crystal, space group, theory, mean electron mass [m_e]
W₄O₄(PO₄)₅, Cc, r2SCAN+U, 30.00